HSE predicts that ditungsten nitride [P6_3/mmc, hexagonal] has a calculated E_gap of 0.0 eV.

HSE gives ordered BeGeAs0.5P1.5 [C2, monoclinic] a calculated smallest direct gap of 1.80 eV.